Simulation summary

cubic InAgScLi (F-43m)
functional: r2SCAN meta-GGA
interband ε2 (3 eV): 17
interband ε2 (5 eV): 9.3

RuIrGa2 (Fm-3m)
functional: r2SCAN meta-GGA
interband ε2 (0.5 eV): 25
interband ε2 (0.75 eV): 9.5
interband ε2 (1 eV): 4.5
interband ε2 (1.25 eV): 3.3
interband ε2 (1.5 eV): 4.0
interband ε2 (2 eV): 9.3

tetragonal AlPd12Ti3 (P4/mmm)
functional: r2SCAN meta-GGA
interband ε2 (0.5 eV): 25
interband ε2 (0.75 eV): 20
interband ε2 (1 eV): 31
interband ε2 (1.25 eV): 39
interband ε2 (1.5 eV): 54
interband ε2 (2 eV): 47

hexagonal Pt2LaSrP2 (P63/mmc)
functional: r2SCAN meta-GGA
interband ε2 (0.5 eV): 7.1
interband ε2 (0.75 eV): 17
interband ε2 (1 eV): 24
interband ε2 (1.25 eV): 22
interband ε2 (1.5 eV): 13
interband ε2 (2 eV): 7.3

orthorhombic Ru2Y3Si3 (Cmcm)
functional: r2SCAN meta-GGA
interband ε2 (0.5 eV): 18
interband ε2 (0.75 eV): 23
interband ε2 (1 eV): 32
interband ε2 (1.25 eV): 28
interband ε2 (1.5 eV): 20
interband ε2 (2 eV): 13

TaW3 (Fm-3m)
functional: r2SCAN meta-GGA
interband ε2 (3 eV): 19
interband ε2 (5 eV): 17

hexagonal In3Au2PdY3 (P-62m)
functional: r2SCAN meta-GGA
interband ε2 (0.5 eV): 14
interband ε2 (0.75 eV): 20
interband ε2 (1 eV): 32
interband ε2 (1.25 eV): 26
interband ε2 (1.5 eV): 28
interband ε2 (2 eV): 16

Ba2NiRhBi4 (Amm2)
functional: r2SCAN+rVV10
interband ε2 (3 eV): 9.4
interband ε2 (5 eV): 7.7